[GW (G0W0@r2SCAN)] tetragonal TlNa₂PO₄ (I4̄2m): calculated Eg = 5.51 eV
[HSE] orthorhombic CuNiPtSc (Pmmm): calculated Eg = 0.00 eV
[r²SCAN] 2H-barium nickel trioxide (P6₃/mmc): calculated Eg = 1.66 eV
[vdW-DF2] rhombohedral IrNaSSe (R3m): calculated Eg = 0.43 eV
[HSE] orthorhombic GaIn₂BAs₄ (Pmm2): calculated Eg = 0.53 eV
[PBEsol+DMFT] W2V3C5 (P-6m2): calculated Eg = 0.00 eV
[r2SCAN0] trigonal In₆N₅As (P31m): calculated Eg = 1.21 eV
[HSE] monoclinic AlCsS₂ (C2/c), ε_[010] = +2.4%, uniaxial: calculated Eg = 4.36 eV
[HSE] rhombohedral BeCd₃SeTe₃ (R3m): calculated Eg = 1.34 eV
[r²SCAN] tetragonal ZnLi₂SiTe₄ (I4̄2m): calculated Eg = 1.34 eV
[r²SCAN] rhombohedral Sc₂C (discandium carbide) (R3̄m): calculated Eg = 0.00 eV
[Hartree-Fock] InGaTe3 (Cmc21), +4.5% uniaxial strain along [100], other dimensions held: calculated Eg = 5.99 eV
[HSE] Ga6AlAs7 (I-4m2): calculated Eg = 1.52 eV
[HSE] trigonal Sn₂Ag₂Sr₃P₄ (P3̄m1): calculated Eg = 0.00 eV
[HSE] tetragonal TaSbO₅ (P4/n): calculated Eg = 3.98 eV
[HISS] Y6WO12 (R-3): calculated Eg = 5.47 eV
[rMS-RPBEl] tetragonal B₃As₂Sb (I4̄m2), under 5 GPa pressure: calculated Eg = 0.94 eV
[HSE12s] Zr2Ag3 (P4/nmm): calculated Eg = 0.00 eV
[HSE] LuSc3In2N6 (P3m1): calculated Eg = 1.50 eV
[TM] tetragonal CuAgMg₄ (I422): calculated Eg = 0.00 eV
[r2SCAN+rVV10] HfSSe (P63mc): calculated Eg = 1.10 eV
[r²SCAN] zinc-blende BeS (F-43m): calculated Eg = 3.60 eV; vs experiment: band gap 5.5 eV
[HISS+SOC] monoclinic Sr₂Ag₃NaS₄ (Cm): calculated Eg = 2.67 eV
[HSE] orthorhombic AgPdSc (Cmcm), +1.5% shear deformation between [010] and [100]: calculated Eg = 0.00 eV